First-principles data

(001)Ge/GeO2 structure, Ge atom (bonded to 1 O at 1.79 Å and 3 Ge at 2.44 to 2.67 Å; 1.6 Å from the defect's centre; 1.5 Å into the Ge from the interface) at an O vacancy (charge 0; 0.9 Å into the Ge from the interface) in a stack by HSE06 (remark: one small model of the interface) -> intrinsic-atomic-orbital (IAO) charge of Ge (ground state) 0.48 e